Calculated properties

tetragonal Ti₂Ge [I4/mmm, No. 139]
functional: r2SCAN
G: 66 GPa
Young's modulus E: 169 GPa

CuZn10GaS12 [P31m]
functional: r2SCANh
magnetic moment per atom: 0.00 Bohr magnetons per atom

Cu4Sn3As [P3m1]
functional: r2SCAN+rVV10
volume per atom: 17.9 Å3/atom

Nb2PS2 [P63/mmc]
functional: r2SCAN+rVV10
calculated density: 5.27 g/cc
formation energy ΔE_cp relative to the most competing phases: 49 meV per atom
cohesion energy: 5.82 eV/atom
DOS at E_F: 0.58 per eV per atom